DFT results

| Compound | Symmetry | System | Functional | Remark | Result |
|---|---|---|---|---|---|
| isolated slab with 8 metal-atom layers built from bulk ferroelectric Pca21 Hf0.5Zr0.5O2 in the (101) orientation | - | polar axis c, Hf and Zr in alternate planes, at -1.5% biaxial strain, bare, faces named by its polarization as cut | r2SCAN+rVV10 | not checked against measurements; the film left that phase as it relaxed, and what it became depends on the search | average Bader charge per cation in cation layer 1 from the P+ surface 2.59 e; average Bader charge per cation in cation layer 2 from the P+ surface 2.64 e; average Bader charge per cation in cation layer 3 from the P+ surface 2.67 e; average Bader charge per cation in cation layer 4 from the P+ surface 2.67 e; average Bader charge per cation in cation layer 5 from the P+ surface 2.67 e; average Bader charge per cation in cation layer 6 from the P+ surface 2.67 e |
| Heusler Ga2RhLi | - | monocrystalline, zero surface specularity, mean over crystallographic orientations | r2SCAN + spin-orbit coupling + a Boltzmann size-effect model | not checked against measurements; its bulk resistivity comes from a calculation that missed its lab check | ρ(295 K) of a square wire, w = h = 5 nm 32.7 micro-ohm cm; ρ(295 K) of a square wire, w = h = 10 nm 24.5 micro-ohm cm; ρ(295 K) of a square wire, w = h = 20 nm 20.5 micro-ohm cm; ρ(295 K) of a square wire, w = h = 50 nm 18.3 micro-ohm cm |
| O vacancy with 2 added H near the a-SiO2/a-InGaZnO4 interface (model 2) | - | d_int = 5.7 Å (in a-SiO2, from interface #2) | r2SCAN | one site in one model; one charge is only metastable; the passivant doesn't stay bonded at the defect; includes a wider rearrangement of the stack; an unsure charge correction; the same calculation in HSE06 missed its lab check | defect level (+4/+2) above EV of a-InGaZnO4 1.99 eV |
| single Ru adatom on O-covered Cu(111) (θ_O = 0.25 ML) | - | - | transition-state theory on PBEsol with r2SCAN+rVV10's prefactor | not checked against measurements; the adatom is metastable, as it's lower once it enters or rearranges the surface; the added element's arrangement is assumed | rate constant k_hop(25 °C) per path, easiest direction 2.1e-15 s⁻¹; rate constant k_hop(100 °C) per path, easiest direction 8e-10 s⁻¹; rate constant k_hop(250 °C) per path, easiest direction 0.0018 s⁻¹; rate constant k_hop(400 °C) per path, easiest direction 6.2 s⁻¹ |
| TaBr3* → TaBr2* + Br* on the Al-terminated Al3Ta(110) surface | - | - | RPBE//rev-vdW-DF2 | this method puts whole depositions too far uphill | surface reaction energy ΔE, each adsorbate in its own cell -0.21 eV |
| the reaction CCHCCHCHO* → CCHCCHCO* + H* on Ru(0001) | - | - | optB88-vdW//rev-vdW-DF2 | the same calculation in rev-vdW-DF2 missed its lab check | activation energy from the adsorbed reactant 0.27 eV |
| van der Waals stack of 8 WSe2 monolayers in AbA BcB CaC AbA BcB CaC AbA BcB registry | - | site order: bottom to top, uppercase = anion | HSE06 on r2SCAN+rVV10 geometries | not checked against measurements | calculated bandgap energy 1.47 eV |
| amorphous InGaZnO4 | - | O atom (bonded to 1 Ga and 2 Zn; 2.53 Å from the defect) at interstitial H (charge -1; as H on metal; nearest metals Ga at 1.5 Å, Zn at 2.3 Å, Ga at 2.5 Å, Ga at 2.9 Å and Zn at 3.0 Å) | LAK on r2SCAN geometries | such values missed their lab check; a learned potential made the glass; the structure isn't a minimum in HSE06; usually not the lowest form at this charge; the sign means little, as η is near 1 | C_Q (e²qQ/h) of ¹⁷O -4.15 MHz |
| a free-standing (101) film of 8 cation layers cut from polar orthorhombic (Pca21) HfO2 | - | polar axis c, with 1 NH3 taken up on each face per 36 Å² cell | LDA on r2SCAN+rVV10 geometries | not checked against measurements; includes the effect of the field from its faces' net charge; it may have no barrier to the lower form; only metastable | surface excess energy per unit area relative to the parent crystal and gaseous NH3 at 0 K, averaged over both sides 1.328 J/m2; energy above the monoclinic bulk (space group P21/c), with NH3 referenced to the free molecule at 0 K 425.6 meV per cation; binding energy per adsorbed NH3 relative to the pristine film (negative for favorable binding) -1.995 eV |
| gaseous GeI | - | name: iodogermylidyne radical | ωB97M-V//ωB97X-D3(BJ) | - | Ge 4p contribution to the orbital occupied by the extra electron at the optimized anion geometry 91 %; I 5p contribution to the orbital occupied by the extra electron at the optimized anion geometry 8 %; root-mean-square orbital radius r_rms of the excess electron (relaxed anion) 2.0 Å |
| gallium(III) arsenide (GaAs) | F-43m, cubic | ordered substitutional alloy with S occupying 1/8 of the As sites, F-43m Ga8As7S cell, zero net charge, [111] tensile loading, transverse and shear stresses relaxed | HSE06 on r2SCAN geometries | on a coarse k-mesh that may miss the band edges | E_LUMO − E_HOMO at the r²SCAN σ_max (0 in case of carrier doping by the impurity) 0.00 eV |
| SiO2 (amorphous, Si-CH3 coverage 4.1 nm⁻²) | - | N atom (in a molecule with no bond to the surface; bonded to 2 C and Si; one of 2 alike) of intact adsorbed SiH2(NEt2)2, surface coverage 0.69 nm⁻² | r2SCAN ΔSCF on r2SCAN+rVV10 geometries | its lab check passed, but had no case like this; one small patch, and a learned potential made the glass | N 1s core-electron binding energy (CEBE) from the adsorbate-free substrate's vacuum level on a scale anchored to one measured line 402.60 eV |
| gas-phase reaction Si(NEtMe)4 + NH3 → Si(NH2)(NEtMe)3 + HNEtMe | - | - | r2SCAN-D4//PBE0-D3(BJ) | not checked against measurements | ΔH_rxn at 298 K 5.6 kJ mol⁻¹ |
| an adlayer of chd on Rh(111) | - | 1.01 nm² cell, chd: 1,3-cyclohexadiene | rev-vdW-DF2 | not checked against measurements | average binding energy per adsorbate at 1.0 per nm², with negative meaning bound -2.40 eV; average binding energy per adsorbate at 2.0 per nm², with negative meaning bound -2.22 eV; average binding energy per adsorbate at 3.0 per nm², with negative meaning bound -2.11 eV |
| amorphous In3GaZn2O8 with an amorphous Al2O3 overlayer | - | Al atom (bonded to 4 O at 1.69 to 1.99 Å; 3.2 Å from the defect's centre; 1.2 Å into the amorphous Al2O3 from the interface) at an O vacancy with added 2 H (charge +4; 0.3 Å into the amorphous In3GaZn2O8 from the interface) in a stack | r2SCAN ΔSCF on HSE06 geometries | atoms' shifts narrowly missed their lab check; one small model of the interface; includes a wider rearrangement of the stack; the passivant doesn't stay bonded at the defect; a lower structure may be missing; the frozen core made Al's shifts 12% off in test molecules | ΔEB(Al 2p) referenced to the average line position inside the a-Al2O3 layer without the defect 1.23 eV |
| gas-phase reaction Si(NMe2)4 → SiH(NMe2)3 + MeN=CH2 | - | - | ωB97M-V//PBE0-D3(BJ) | not checked against measurements | one-step activation enthalpy at 298 K 333.8 kJ mol⁻¹; Δ‡G (one step, 298 K, 1 bar) 336 kJ mol⁻¹; Δ‡G (one step, 500 K, 1 bar) 336 kJ mol⁻¹; Δ‡G (one step, 700 K, 1 bar) 336 kJ mol⁻¹ |
| SiO2 on Si(110) | - | Si dangling bond (backed by three Si, a centre of the Pb family) near the interface, 0.9 Å into the Si from interface 1, total charge 0, reaction: Si• + NH3 → Si-NH2 + H | r2SCAN+rVV10 | one path at one site in one model; the released atom ends up bonded, not free; an end point may not be fully relaxed; more than one step, with one saddle converged; not checked against measurements | energy of the transition state with respect to the neutral dangling bond plus free NH3 0.73 eV |
| one gallium atom incorporated on the ruthenium sublattice of RuAl at 2.1 Å below the Al/Ru-terminated (110) face | - | - | rev-vdW-DF2 | this method missed its lab check on pure metals | ΔE for host + GaH3(g) → host with Ga in place of one Ru + 3/2 H2(g) + Ru(s) -1.40 eV; ΔE_seg (this site minus the equivalent site at 4.2 Å depth) -0.49 eV |
| Ga16Co3Y4 | P4/mmm, tetragonal | r2SCAN-relaxed structure | LAK + Boltzmann transport with a constant mean free path | the same calculation in r2SCAN missed its lab check; so anisotropic that a polycrystal's value can lie far from the mean | 295 K Hall concentration (unsigned, from the mean Hall coefficient) 0.492 ×10²² cm⁻³; carrier Hall mobility normalised to a mean free path of 1 nm at 295 K 3.17 cm2/V·s |
| corundum-type gallia | - | C substitutional on Ga, q = +1, C relaxed off-site, no electron–phonon scattering, defect density 1e20 cm⁻³, isotropic average | r2SCAN + T-matrix and Boltzmann transport | this method missed its lab check on dopants that give free carriers; the defect's scattering is probably a little low | lattice thermal conductivity at 300 K with defect scattering from force-constant changes only 12.9 W/m-K |
| an isolated pair of neutral Hf and W atoms | - | lowest electronic state found, relative to the separate atoms | scalar-relativistic r2SCAN | not checked against measurements; lacks spin-orbit coupling, which matters here | interaction energy at a separation of 1.1 Å 152.3 eV; interaction energy at a separation of 1.2 Å 91.24 eV; interaction energy at a separation of 1.3 Å 54.23 eV; interaction energy at a separation of 1.4 Å 31.54 eV; interaction energy at a separation of 1.5 Å 17.71 eV; interaction energy at a separation of 1.6 Å 9.225 eV |
| amorphous In-Ga-Zn oxide (In:Ga:Zn = 2:2:1) | - | Zn atom (bonded to 4 O at 1.90 to 2.02 Å), defect-free, quenched sample 5 | r2SCAN | such values missed their lab check; a learned potential made the glass | ⁶⁷Zn NQCC (C_Q) -13.8 MHz; asymmetry parameter η of the electric field gradient tensor 0.52 |
| Si | Fd-3m | interstitial Si at the Lomer edge dislocation, Burgers vector 1/2⟨110⟩, line along ⟨110⟩, glide plane (001), core structure: 5/7 ring, one defect per 15.4 Å of line | r2SCAN | this method missed its lab check; the crystal between the cell's cores is strongly sheared | Eb to the dislocation (Eb > 0 attractive), EF at midgap, q_core = 0, q_bulk = +2 2.00 eV; binding energy to the dislocation in charge state 0 (positive = attractive) 2.11 eV; binding energy to the dislocation in charge state -1 (positive = attractive) 2.56 eV |
| bare anatase TiO2(101) | - | ordered monolayer of the thiol C12H10S (R-SH → RS* + H*, R = biphenyl-4-yl, H* on a surface anion) | r2SCAN+rVV10 on rev-vdW-DF2 geometries | this kind of calculation missed its lab check; at one density or more, protons moved, so the layer isn't quite the equation's product | packing density with the lowest energy per molecule among 2.58, 3.45 and 5.17 2.58 molecules/nm² |
| WC | P-6m2 | free-standing 1.28 nm thick (0001) film, 9 atomic layers, both faces W-terminated, 300 K, current along [11-20] | PBEsol + non-self-consistent spin-orbit coupling on rescaled r2SCAN geometries | not checked against measurements | Sharvin conductance per unit width with EF shifted by -0.2 eV 7.71 G₀/nm; Sharvin conductance per unit width with EF shifted by -0.1 eV 7.44 G₀/nm; Sharvin conductance per unit width with EF shifted by +0.1 eV 7.33 G₀/nm; Sharvin conductance per unit width with EF shifted by +0.2 eV 7.09 G₀/nm |
| interstitial F atom beneath the θ-CuAl2(001) surface with Al termination | - | F adlayer at 9.6 at./nm² (7 at./cell), most weakly held atom buried at its energetically preferred site no more than 2.15 Å down, rest of the layer still on the surface | rev-vdW-DF2 | the layer reconstructs the surface, and other reconstructions may be lower; a whole plane shifted sideways, so it may depend on the slab's size; metastable, as a structure with a displaced host atom lies lower | frequency ν of the softest of the three localized F modes with the host held fixed 176 cm⁻¹; F local vibrational mode (LVM) frequency, middle of three, host frozen 185 cm⁻¹; highest of the three vibrational frequencies of F (host atoms fixed) 468 cm⁻¹ |
| disilicon dinitride oxide (Si2ON2) | Cmc21, orthorhombic | Sb substitutional on Si | r2SCAN with HSE06 band edges + a polaron self-interaction correction | a charge may not be stable; this method missed its lab check on levels | ZPL position for electron capture by a center of charge 0 3.05 eV; structural relaxation energy after a defect of charge 0 captures an electron 1.21 eV; mean phonon energy Eph for capture of an electron by the 0 charge state 79 meV; lower bound on the electron–phonon coupling strength (Huang–Rhys S) for electron capture at defect charge 0 15.4; classical electron capture barrier ΔEb (initial charge 0) 0.70 eV; emission linewidth at 300 K for electron capture by the 0 charge state 0.76 eV |
| an extra Co atom in organosilicate glass (SiCOH) with two methyl groups to three Si | - | mean over cells' lowest sites | DD-PBE0 on r2SCAN geometries | not checked against measurements; the glass is a bond-switching model | (+2/+1) charge transition level above the VBM 4.48 eV; (+1/0) charge transition level above the VBM 6.05 eV; (0/-1) charge transition level above the VBM 7.88 eV |
| the gas-phase dissociative electron attachment e⁻ + SeMe2 → SeMe + CH3⁻ | - | - | B2GP-PLYP-D3(BJ)//ωB97X-D3(BJ) | not checked against measurements | reaction threshold energy from thermochemistry at 0 K 2.59 eV |
| P63mc 4H-SiC with 6.25% B occupancy of the Si sublattice (3.0×10²¹ cm⁻³) | - | neutral impurity under periodic boundary conditions, hexagonal-layer site surrounded by 4 C, site-symmetry group 3m, cell held at the undoped r2SCAN lattice, without spin-orbit coupling | TASK on r2SCAN geometries | not checked against measurements; another form is close in energy, and other methods may prefer it | energy of the lowest split conduction-band-edge level in the doped crystal relative to the undoped edge 0.164 eV; Bloch spectral weight of the lowest-lying level of the split CB edge 77 %; dopant-induced shift of the second-lowest CBM sublevel 0.523 eV; unfolding weight of the second CBM sublevel in order of increasing energy 16 % |
| porous methylated silica glass (SiCOH) containing two CH3 groups per three Si (modeled by Si27C18O45H54) | - | reaction Si-CH3 + H2 → Si-H + CH4 of one molecule with one Si-CH3 bond, transition state of attack on Si (linked to 3 O, 1 C) with C leaving (linked to 3 H, 1 Si, at 111°/111°/112° to the bond), for one representative linkage of 1.84 Å | r2SCAN+rVV10 | the glass is a bond-switching model; other bonds change too | Bader effective charge of the Si being attacked 3.20 e; q_Bader(leaving C) -0.52 e; Bader charge of the molecule-derived attacking H -0.51 e; Bader charge of the transferred hydrogen 0.10 e |
| gaseous CuMe | - | name: methylcopper | binary-encounter-Bethe (BEB) theory on Hartree-Fock orbitals with an ωB97M-V threshold | not checked against measurements; Hartree-Fock's electronic state may differ from DFT's | total cross section for ionization by electron impact at 10 eV 0.188 Å²; total cross section for ionization by electron impact at 12 eV 0.484 Å²; total cross section for ionization by electron impact at 15 eV 1.08 Å²; total cross section for ionization by electron impact at 20 eV 2.23 Å²; total cross section for ionization by electron impact at 30 eV 3.84 Å²; total cross section for ionization by electron impact at 50 eV 5.38 Å² |